Simulation summary

Compound, Case, Functional, Result
gas-phase protolysis Co(EtCp)2 + HI → Co(EtCp)I + EtCpH, EtCpH: 1-ethylcyclopentadiene, ωB97X-D3(BJ), Co–C interatomic distance for the bond that reacts in the first reactant 2.08 Å; first-reactant Mayer bond order for the Co–C bond that undergoes reaction 2.16; Hirshfeld charge of Co in the first reactant 0.11 e; length of the hydrogen–iodine bond that reacts in the second reactant 1.61 Å; Mayer bond index for the H-I bond that reacts in the second reactant 0.99
gas-phase ligand-exchange reaction Co(CH₂CHCH₂)(CO)₃ + SiH₂I₂ → CoI(CO)₃ + SiH₂ICH₂CHCH₂, -, ωB97X-D3(BJ), Co–C interatomic distance for the bond that reacts in the first reactant 1.99 Å; first-reactant Mayer bond order for the Co–C bond that undergoes reaction 1.93; Hirshfeld charge of Co in the first reactant -0.02 e; length of the silicon–iodine bond that reacts in the second reactant 2.41 Å; Mayer bond index for the Si-I bond that reacts in the second reactant 1.18; Hirshfeld atomic charge q(Si) in the second reactant 0.24 e